hydroxylated wz-ZnO(0001) (5.6 μ-OH nm⁻²), surface Zn atom (bonded to 4 O; 1.3 Å below the adsorbate-free surface's top heavy atom) beside the adsorbed product of the step OH* + H2O2 → OOH* + H2O, coverage 0.92 per nm²
functional: r²SCAN ΔSCF on r²SCAN+rVV10 geometries
remark: the slab has an unscreened polarization field; the product may have lower forms
relaxation contribution to the Zn 2p3/2 chemical shift with respect to the substrate peak: 0.22 eV